1. UTi3Tc4 [Pmmm]: r2SCAN density ρ 10.22 g/cm^3, energy above the convex hull of competing phases 50 meV atom⁻¹, E_coh per atom 6.04 eV/atom, density of states at the Fermi energy 0.82 per eV per atom
2. Ir2 Rh1 Te6 [#12]: optB86b-vdW density ρ 9.56 g/cm^3, energy above the convex hull of competing phases -1 meV atom⁻¹, density of states at the Fermi energy 0.21 per eV per atom
3. V1 W3 [#71]: r2SCAN density ρ 16.43 g/cm^3, energy above the convex hull of competing phases 8 meV atom⁻¹, E_coh per atom 7.23 eV/atom, density of states at the Fermi energy 0.40 per eV per atom
4. vanadium dioxide [#5]: r2SCAN+U density ρ 4.02 g/cm^3, energy above the convex hull of competing phases 9 meV atom⁻¹ [experimental value: VO2 (monoclinic, P21/c): density = 4.65 g/cm³ (X-ray density)]
5. Ag1 Ga1 Po3 Zn1 [#8]: r2SCAN+rVV10 density ρ 7.38 g/cm^3, energy above the convex hull of competing phases 53 meV atom⁻¹, E_coh per atom 2.67 eV/atom, density of states at the Fermi energy 0.02 per eV per atom
6. Th4Ni2C5 [Pmmm]: r2SCAN density ρ 10.51 g/cm^3, energy above the convex hull of competing phases 55 meV atom⁻¹, E_coh per atom 6.83 eV/atom, density of states at the Fermi energy 0.78 per eV per atom
7. Ga1 Pr3 Si3 [#44]: r2SCAN density ρ 5.82 g/cm^3, energy above the convex hull of competing phases 5 meV atom⁻¹, density of states at the Fermi energy 0.43 per eV per atom
8. CaSnN2 [Pna21]: r2SCAN density ρ 4.70 g/cm^3, energy above the convex hull of competing phases 25 meV atom⁻¹, E_coh per atom 4.31 eV/atom
9. In3 Pt2 Sc3 [#189]: r2SCAN density ρ 8.92 g/cm^3, energy above the convex hull of competing phases -30 meV atom⁻¹, E_coh per atom 4.79 eV/atom, density of states at the Fermi energy 0.56 per eV per atom
10. ordered ZnTe0.5S0.5 [#8]: r2SCAN density ρ 5.08 g/cm^3, energy above the convex hull of competing phases 50 meV atom⁻¹, E_coh per atom 2.77 eV/atom
11. Co1 Cu3 Mg4 [#25]: r2SCAN density ρ 4.57 g/cm^3, energy above the convex hull of competing phases 153 meV atom⁻¹, E_coh per atom 2.84 eV/atom, density of states at the Fermi energy 0.35 per eV per atom
12. stannic oxide [#43]: r2SCAN density ρ 3.87 g/cm^3, energy above the convex hull of competing phases 532 meV atom⁻¹, E_coh per atom 4.32 eV/atom [experimental value: SnO2 (P42/mnm): density = 6.95 g/cm³ (298 K); SnO2 (tetragonal, P42/mnm): cohesive energy = 4.7372 eV per atom (0 K)]
13. Cu1 Mo2 O7 [#13]: r2SCAN+U density ρ 4.00 g/cm^3, energy above the convex hull of competing phases 58 meV atom⁻¹
14. Sn1 Ta1 Ti2 [#225]: r2SCAN density ρ 9.21 g/cm^3, energy above the convex hull of competing phases 83 meV atom⁻¹, E_coh per atom 5.36 eV/atom, density of states at the Fermi energy 0.90 per eV per atom
15. SrMnPF [P4/nmm]: r2SCAN density ρ 4.37 g/cm^3, energy above the convex hull of competing phases -48 meV atom⁻¹, E_coh per atom 4.58 eV/atom
16. GdNi2 [Fd-3m]: r2SCAN density ρ 10.00 g/cm^3, energy above the convex hull of competing phases -3 meV atom⁻¹, E_coh per atom 4.78 eV/atom, density of states at the Fermi energy 0.38 per eV per atom
17. In1 O3 Si1 [#162]: r2SCAN density ρ 4.70 g/cm^3, energy above the convex hull of competing phases 301 meV atom⁻¹, E_coh per atom 5.24 eV/atom
18. Ba1 Ni1 O2 [#63]: r2SCAN+U density ρ 6.03 g/cm^3, energy above the convex hull of competing phases 22 meV atom⁻¹
19. Al1 F5 Tl2 [#123]: r2SCAN density ρ 6.06 g/cm^3, energy above the convex hull of competing phases 12 meV atom⁻¹, E_coh per atom 4.44 eV/atom
20. I1 Se4 Sn4 [#87]: r2SCAN+rVV10 density ρ 5.64 g/cm^3, energy above the convex hull of competing phases 50 meV atom⁻¹, E_coh per atom 3.33 eV/atom, density of states at the Fermi energy 0.29 per eV per atom
21. strontium hexahydroxozincate [#14]: r2SCAN+rVV10 density ρ 4.06 g/cm^3, energy above the convex hull of competing phases -14 meV atom⁻¹, E_coh per atom 4.25 eV/atom
22. ordered Sc0.25Al0.75N [#38]: r2SCAN density ρ 3.31 g/cm^3, energy above the convex hull of competing phases 201 meV atom⁻¹, E_coh per atom 5.82 eV/atom
23. Ni1 Sn2 [#225]: PBEsol density ρ 8.27 g/cm^3, energy above the convex hull of competing phases 2 meV atom⁻¹, density of states at the Fermi energy 0.40 per eV per atom
24. potassium calcium carbonate fluoride [#187]: r2SCAN density ρ 2.64 g/cm^3, energy above the convex hull of competing phases 0 meV atom⁻¹, E_coh per atom 5.47 eV/atom
25. Br1 F5 O3 Te1 [#14]: r2SCAN+rVV10 density ρ 4.01 g/cm^3, energy above the convex hull of competing phases 131 meV atom⁻¹, E_coh per atom 2.95 eV/atom
26. Ca1 O6 W2 [#62]: r2SCANh density ρ 7.51 g/cm^3, energy above the convex hull of competing phases 98 meV atom⁻¹
27. N5 Sr2 W2 [#46]: r2SCAN density ρ 7.75 g/cm^3, energy above the convex hull of competing phases 49 meV atom⁻¹, E_coh per atom 5.75 eV/atom, density of states at the Fermi energy 0.33 per eV per atom
28. LaYTe3 [Pnma]: r2SCAN density ρ 6.23 g/cm^3, energy above the convex hull of competing phases 14 meV atom⁻¹, E_coh per atom 4.75 eV/atom
29. Cu1 Hf1 Si2 [#129]: r2SCAN density ρ 8.22 g/cm^3, energy above the convex hull of competing phases 8 meV atom⁻¹, E_coh per atom 5.37 eV/atom, density of states at the Fermi energy 0.34 per eV per atom
30. Fe1 O6 Sb1 Sr1 [#149]: r2SCAN density ρ 4.95 g/cm^3, energy above the convex hull of competing phases 40 meV atom⁻¹, E_coh per atom 4.79 eV/atom
31. Co4 Sc3 Ta1 [#123]: r2SCAN density ρ 7.50 g/cm^3, energy above the convex hull of competing phases 12 meV atom⁻¹, E_coh per atom 5.16 eV/atom, density of states at the Fermi energy 0.41 per eV per atom
32. Ag2ZnGeTe4 [I-4]: r2SCAN+rVV10 density ρ 5.97 g/cm^3, energy above the convex hull of competing phases -2 meV atom⁻¹, E_coh per atom 2.93 eV/atom